PZT 50/50 (space group R3m), Nb-for-Pb substitution, site 3a, first coordination shell 9 × O, average site–O distance 2.77 Å; DFT-r2SCAN (remark: a lower state may be missing; the spin is unsure); Nb site-projected magnetic moment inside the PAW augmentation sphere, defect charge 0: 0.69 μB
Q³ α-cristobalite SiO2(101) surface (4.9 SiOH nm⁻²), band of the antisymmetric deformation of CH3 bonded to N (12 modes per cell) at the reacting site after the step O-H* + HfCp(NMe2)3 → O-Hf(NMe2)3* + CpH, cell area 1.6 nm²; rev-vdW-DF2 (remark: such values missed their lab check in r2SCAN+rVV10; the product may have lower forms); intensity-weighted harmonic frequency ΣI_iω_i/ΣI_i: 1435 cm^-1
non-crystalline Ga-Zn oxide of metal composition Ga:Zn = 1:2, O atom (neighbours Ga at 1.87 Å (which has 4 O), Zn at 1.96 Å (4 O), Zn at 2.03 Å (4 O), Zn at 2.12 Å (4 O); 2.69 Å from the defect) at an O vacancy (charge +2; the missing O was bonded to 1 Ga and 2 Zn; nearest metals Zn at 2.3 Å, Zn at 2.6 Å, Ga at 2.9 Å, Zn at 3.1 Å and Zn at 3.1 Å), 1 eV smearing, energy calibration from the experimental ZnO peak position; LAK with a full core hole on r2SCAN geometries (remark: not checked against measurements; a learned potential made the glass); O K-edge peak absorption cross section (single peak): 1.31 Mb
tetragonal perovskite barium titanate, Pt-for-Ti substitution; DD-RSH-CAM (remark: the perfect host is probably unstable at 0 K; this charge state isn't settled); nearest-neighbor Pt-O distance (charge state -1): 2.04 angstrom; off-center distance of the Pt dopant, charge state -1: 0.11 angstrom; nearest-neighbor Pt-O distance (charge state -2): 2.05 angstrom; off-center distance of the Pt dopant, charge state -2: 0.14 angstrom
bare a-Al2O3, etch step *AlCl + HCl(g) → *AlCl-Cl + H (on 1 Cl) (HCl splitting its H-Cl bond; once the site has reacted with 1 HCl), site Al initially bonded to O (1.71 Å), O (1.79 Å), O (1.82 Å) and Cl (2.11 Å), 1.11 nm² cell; r2SCAN+rVV10 (remark: one patch of a glass that a learned potential made; charges from the smooth valence density); Bader charge on the reacting O in the TS: -1.66 e; Bader charge on the reacting Al in the TS: 2.48 e; Bader charge on the reacting Cl in the TS: -0.52 e; Bader charge on the reacting H in the TS: 0.41 e
amorphous In-Ga-Zn-O (In:Ga:Zn = 2:1:2), In atom (bonded to 4 O at 2.01 to 2.09 Å), undefected host, quenched structure no. 7; DFT-r2SCAN (remark: such values missed their lab check, which had only other elements; a learned potential made the glass; the sign means little, as η is near 1); ¹¹⁵In quadrupole coupling C_Q (eQV_zz/h): 172 MHz; quadrupole asymmetry parameter η: 0.93
ordered Hf0.5Zr0.5O2 (space group Pc), Mg-for-Hf substitution complexed with a Ta-for-Hf substitution, polar orthorhombic phase, Hf and Zr in alternate (001) planes, charge -2, spin 1/2, about C1 symmetry, nucleus: Hf with 7 O at 2.04 to 2.27 Å, 3.8 Å from the atom with the most spin; PBEsol on HSE06 geometries (remark: hardly checked against measurements for such a metal; the isotropic part lacks core polarization); isotropic hyperfine coupling constant of ¹⁷⁷Hf: 1.86 MHz; dipolar ¹⁷⁷Hf hyperfine coupling constant T (A∥ = a_iso + 2T): 0.47 MHz
zinc selenide, Li-for-Zn substitution complexed with a Zn vacancy, charge -1, atom: Zn with 3 Se at 2.37 to 2.40 Å, 4.4 Å from the defect; DFT-r2SCAN; ground-state q_Bader(Zn): 0.77 e; change in Zn Bader charge relative to the perfect crystal: -0.03 e
zinc atom replacing iridium at the Σ3 [1-10](111) symmetric tilt grain boundary in IrAl of CsCl type, areal solute density 1/0.62 nm⁻²; RPBE (remark: not checked against measurements); lowest segregation energy, referenced to a substitutional site in bulk IrAl (negative values favour segregation): -1.12 eV
reaction ZrCpCl2* → ZrCl2* + (Cp)* on Al-terminated D023-ZrAl3(110); rev-vdW-DF2 (remark: this method puts whole depositions too far uphill); ΔE of reaction with adsorbates at infinite separation: 0.83 eV
isolated Co adatom on Cu(100) with 25% Pd in the top layer; r2SCAN+rVV10 (remark: the added element's arrangement is assumed); nearest-neighbor Cu distance at the lowest-energy site: 2.38 angstrom; adatom z coordinate at its ground-state site, with the clean surface's topmost atom at z = 0: 1.54 angstrom; Bader charge q in the most favorable site: 0.23 e; adatom local spin magnetic moment, magnitude, by Hirshfeld analysis at the energetically most favourable site: 2.16 μB
Al7BN8 (space group Cm), Ta interstitial, alloy with ordered site occupancies, growth conditions best suited to forming the defect, μ_Ta − μ_Ta(elemental) = -0.86 eV; r2SCAN with HSE06 band edges (remark: a lower state may be missing; an unsure finite-size correction; the host itself is unstable; the chemical potentials are unsure; not checked against measurements); defect formation energy of the +5 charge state for E_F at the valence band edge: -4.80 eV
interstitial C near the interface of nitrided SiO2 on 4H-SiC(11-20), 0.9 Å deep into amorphous SiO2 (interface 2), Q = +2 bonded to 1 N, Q = -2 bonded to 1 H + 1 O + 2 Si; HISS (remark: one site in one model; the defect moves or rebonds away from this site; the same calculation in HSE06 missed its lab check); effective correlation energy U for defect charge q = 0: 2.87 eV
aminated monoclinic HfO2(001), with 3.8 bridging NH2 and 3.8 bridging OH per nm², C atom (bonded to H and 2 C) of intact adsorbed hexafluoroacetylacetone (enol), coverage 0.95 per nm²; HSE06 ΔSCF on r2SCAN+rVV10 geometries (remark: its lab check passed, but had no case like this; the surface is metastable, as it has a lower form; at best metastable, as a reacted form is lower; a bond of the surface opens); C 1s core-level binding energy (CLBE, from the surface's pre-adsorption vacuum level, aligned to one measured peak): 289.11 eV
initially bare amorphous InGaZnO4, with O replaced by 2 Br at 3.4 per nm², recoil ejection of InBr from the surface, InBr kicked collectively along the outward normal, 3 In–O + 2 In–Br bonds to the surface, In depth 1.86 Å below the top atom, cell area 1.16 nm², 0 K; HSE06 on r2SCAN geometries (remark: not checked against measurements; a learned potential made the glass); energy required to fully detach neutral InBr without re-optimisation of either fragment: 6.70 eV
six-coordinate site of α-AlF3(01-12), reaction Al* + 3 F* + 2 Hacnac(g) → Al vacancy + AlF(acnac)2(g) + 2 HF(g) (acnac = 4-iminopent-2-en-2-olate) at a top Al atom (originally bonded to 6 F), 1.92 nm² surface cell; RPBE//r2SCAN+rVV10 (remark: r2SCAN+rVV10 missed its lab check on which materials etch); overall energy of reaction per atom etched: 3.02 eV